When Li4PdCdIn2 in R3m, #160 is calculated with PET-OMAD-S (machine-learned potential), the Voigt–Reuss–Hill shear modulus is 19.95 GPa, the VRH Young's modulus is 53.03 GPa, the elastic stiffness c11 is 94.58 GPa, the elastic stiffness c12 is 36.85 GPa, the elastic stiffness c13 is 24.96 GPa and the elastic stiffness c33 is 102.9 GPa.

When FeCo2Pt4 in R-3m, #166 is calculated with EAM (force field) (remark: without LO-TO splitting), the highest optical phonon frequency at Γ is 247 1/cm.

We ran r²SCAN+D3(BJ) on NbMo3S8 in Pmm2, #25 and found that its lattice parameter a is 3.215 Å, its b is 12.16 Å, its c is 5.570 Å, its ρ_calc is 4.858 g/cm³, its mean nearest-neighbour (NN) spacing is 2.410 Å and its shortest Mo nearest-neighbour distance is 2.404 Å.

We ran PBE+U on CoZnGeO4 in Pnma, #62 and found that its atomic volume is 11.5 Å^3/atom.

When PdNiAg2 in Pmmm is calculated with SevenNet-l3i5 (machine-learned potential), the atomic volume is 15.8 Å^3/atom.

We ran Stillinger-Weber (force field) on HgCdSTe in P3m1, #156 (-0.75% uniaxial strain along [11-20]) and found that its E_strain is 0.260 meV atom⁻¹ and its uniaxial stress (tension positive) is -0.376 GPa.

When ordered Sc0.5In0.5N in Pm, #6 is calculated with PBE (remark: doubtful: it includes the strain energy of another functional's geometry), the formation enthalpy is -0.75 eV/atom.

When VSn2 in P6222 is calculated with PBEsol, the total magnetic moment per atom is 0.16 Bohr magnetons per atom.

We ran LDA on VS2 in P-3m1 (+2.4% biaxial strain in the (0001) plane) and found that its lowest optical-branch frequency at the BZ center (negative for an imaginary mode) is 247.4 1/cm.

When WTi2V2C5 in R3m, #160 is calculated with PW91 (remark: doubtful: it includes the strain energy of another functional's geometry), the formation enthalpy is -0.57 eV/atom.

When ScBi2RuO6 in R3, #146 is calculated with PBE, the total magnetic moment per atom is 0.10 Bohr magnetons per atom.

We ran HSE06@PBE on BaPbZr2O6 in P4/mmm, #123 and found that its computed minimum vertical band gap is 5.000 eV.

We ran GFN1-xTB (tight binding) on Ti2CN in P-3m1, #164 (+2.25% uniaxial strain along [0001]) and found that its E_strain is 6.430 meV atom⁻¹ and its uniaxial stress (tension positive) is 8.510 GPa.

When ordered W0.25Mo0.75S2 in Cm, #8 (+2% uniaxial strain along [010]) is calculated with PBE+D3(BJ), the atomic volume is 17.4 Å^3/atom.

We ran rev-vdW-DF2 on PdMg4 in Ccce, #68 and found that its atomic volume is 22.1 Å^3/atom.

When Cu2MnGaSe4 in I-4, #82 (+1% uniaxial strain along [001]) is calculated with PBEsol, the mean transverse strain ε_trans is -0.421 %.

When ordered Ga0.8Al0.2N in I-4m2, #119 (-0.75% biaxial strain in the (100) plane) is calculated with GFN1-xTB (tight binding), the E_strain is 0.898 meV atom⁻¹ and the mean biaxial stress (tension positive) is -1.521 GPa.

We ran PBEsol on TiNbO4 in R-3m, #166 and found that its total magnetic moment per atom is 0.16 Bohr magnetons per atom.

We ran PBE+U on Eu2Cu3Si5 in Ibam, #72 and found that its max. atomic spin moment ms is 6.680 Bohr magnetons.

When BaSnTi2O6 in P4/mmm, #123 is calculated with PBE+U, the computed Eg is 2.02 eV.

When hexagonal perovskite rubidium nickel chloride (-0.75% biaxial strain in the (0001) plane) is calculated with PBE, the lattice strain perpendicular to the (0001) planes is 0.202 %.

We ran GLLB-SC on Sn3SiGe5C9 in P31m, #157 (-1% biaxial strain in the (0001) plane) and found that its effective mass of electrons is 0.33 m₀.

We ran PBE on Fe2TlSb2 in I4cm, #108 and found that its atomic volume is 21.2 Å^3/atom.

We ran PBEsol on wurtzite beryllium oxide (+1% uniaxial strain along [11-20]) and found that its E_strain is 0.755 meV atom⁻¹ and its uniaxial stress (tension positive) is 3.789 GPa.